First-principles data

Calculations on AgRuZrSc [P4mm, tetragonal] with DFT (r2SCAN) yield a Fermi-level DOS projected onto Sc 3d orbitals (per eV per Sc atom) of 0.75, a Fermi-level DOS projected onto Zr 4d orbitals (per eV per Zr atom) of 1.26, a Fermi-level DOS projected onto Ru 4d orbitals (per eV per Ru atom) of 0.52 and a Fermi-level DOS projected onto Ag 4d orbitals (per eV per Ag atom) of 0.093.

With DFT (r2SCAN), we obtain for Rh2FeMo [I4/mmm, tetragonal] a Mo-site Vzz of 1.29 ×10²¹ V/m², a η of the EFG at Mo of 0.00, a modulus of the molybdenum nuclear quadrupole coupling e²Qq/h of 0.687 MHz, a highest NQR transition frequency for Mo of 0.206 MHz, a Fe-site Vzz of 1.73 ×10²¹ V/m² and a η of the EFG at Fe of 0.00.

With DFT (r2SCAN), we obtain for GaNiV2 [Immm, orthorhombic] (remark: metallic, and in good metals electrons carry most of the heat) a Pugh ratio (K/G) of 2.16, a longitudinal sound velocity of 5.77 km/s, a transverse sound velocity of 3.08 km/s, an average acoustic velocity of 3.44 km/s, a Debye temperature (ΘD) of 438 K and a minimal lattice thermal conductivity (k_min) of 1.2 W/mK.

Calculations on Zr2NbMoC4 [R3m] with DFT (r2SCAN) yield a spectral width of the hyperbolic regime of 0.00 eV and an average interband ε₂ between 800 and 2500 nm of 38.

With DFT (r2SCAN), we obtain for Hf2PtGa2 [P4/mbm] a number of 4p electrons per gallium atom in filled states of 2.5 and a Ga 4p-band center vs. EF (occupied states) of -3.38 eV.

Calculations on SrCa2SnO [P4/mmm] with DFT (r2SCAN) yield a modulus of the oxygen nuclear quadrupole coupling e²Qq/h of 1.18 MHz and a highest NQR transition frequency for O of 0.355 MHz.

Calculations on Ni5ScAs [P4/mmm, tetragonal] with DFT (r2SCAN) yield a ρλ along the worst axis of 34.8 ×10⁻¹⁶ Ω m².

Calculations on Ru5CoSc2B2 [P4/mbm, tetragonal] with DFT (r2SCAN) yield a mean Bader charge on scandium atoms of 1.58 e, a mean Bader charge on cobalt atoms of 0.11 e, a mean Bader charge on ruthenium atoms of -0.51 e and a mean Bader charge on boron atoms of -0.36 e.

With r2SCAN+rVV10, we obtain for C14H8N2O4 [Pc] a number of 2p electrons per nitrogen atom in filled states of 3.6 and a centroid of the occupied N 2p PDOS (E_VBM = 0) of -4.71 eV.

Calculations on RbCdIn6 [P4/mmm] with DFT (r2SCAN) yield a Rb-site Vzz of 0.32 ×10²¹ V/m², a η of the EFG at Rb of 0.00, a modulus of the rubidium nuclear quadrupole coupling e²Qq/h of 1.04 MHz, a highest NQR transition frequency for Rb of 0.522 MHz, a Cd-site Vzz of 1.55 ×10²¹ V/m² and a η of the EFG at Cd of 0.00.

Calculations on Zn2Ti4O [Fd-3m, cubic] with DFT (r2SCAN) yield a real dielectric function ε1(633 nm) of 4.4 and an imaginary part of the dielectric constant at a wavelength of 633 nm of 21.

Calculations on InHf4C2Se [P-6m2, hexagonal] with DFT (r2SCAN) (remark: metallic, and in good metals electrons carry most of the heat) yield an electron thermal conductivity ke at room temperature (WF law) of 48 W/mK, a Pugh ratio (K/G) of 1.36, a longitudinal sound velocity of 5.09 km/s, a transverse sound velocity of 3.10 km/s, an average acoustic velocity of 3.42 km/s, a Debye temperature (ΘD) of 399 K and a minimal lattice thermal conductivity (k_min) of 0.96 W/mK.

Calculations on La3MgAg2 [P4/mmm] with DFT (r2SCAN) yield an average QTAIM atomic volume of La of 27.5 Å^3, an average QTAIM atomic volume of Mg of 28.1 Å^3 and an average QTAIM atomic volume of Ag of 31.7 Å^3.

With DFT (r2SCAN), we obtain for Zn2RuSc [I4/mmm, tetragonal] an average interband ε₂ between 800 and 2500 nm of 6.7.

With DFT (r2SCAN), we obtain for BiSn12In16 [Cm, monoclinic] a DOS at the Fermi level (SOC included) of 0.42 per eV per atom.

With DFT (r2SCAN), we obtain for VCr2Ru5 [Fmm2] a ρλ along the worst axis of 12.5 ×10⁻¹⁶ Ω m².

Calculations on Al2Rh2La [P4/nmm, tetragonal] with DFT (r2SCAN) yield an interband imaginary permittivity ε″ at 3 eV of 13 and an interband imaginary permittivity ε″ at 5 eV of 5.8.

With DFT (r2SCAN), we obtain for IrRuYbGe2 [I-4m2, tetragonal] a DOS at the Fermi level (SOC included) of 1.30 per eV per atom.

With r2SCAN+rVV10, we obtain for SnTl2Rb2Cl6 [C2/m, monoclinic] an electron DOS mass mde of 0.77 m₀, a conduction band effective density of states Nc at room temperature of 1.7e+19 cm⁻³, an E_CB2 − E_CB1 of 0.60 eV, a hole eff. mass of 2.1 m₀, a m*_DOS,h of 5.3 m₀ and an effective density of states at the valence band edge at room temperature of 3.1e+20 cm⁻³.

Calculations on Ni5O8 [R-3m, rhombohedral] with r2SCAN+U yield a band-gap shift per unit pressure of -10.2 meV/GPa, a calculated band gap volume deformation potential of 1.25 eV, a calculated derivative of the smallest direct gap with respect to ln V of 0.97 eV, a d ln M/d ln V of 0.13 and a bulk modulus (K) of 122 GPa.

Calculations on Co2Y3Si7 [Amm2, orthorhombic] with DFT (r2SCAN) yield a L* of 79, a color coordinate a* of -4, a CIELAB b* of 2 and a C* (CIELAB color) of 4.

With DFT (r2SCAN), we obtain for SnRhNiMg [F-43m, cubic] a mean atomic volume of 15.0 Å³/atom.

Calculations on Rh2RuV [P4/mmm, tetragonal] with DFT (r2SCAN) yield a mean Bader charge on vanadium atoms of 1.26 e, a mean Bader charge on ruthenium atoms of -0.26 e and a mean Bader charge on rhodium atoms of -0.50 e.

With r2SCAN+rVV10 shifted to the HSE06 gap, we obtain for AgIn5Te8 [P-42m] a refractive index perpendicular to the c axis at 589 nm of 3.39 and a refractive index at 589 nm for light polarized along c of 3.70.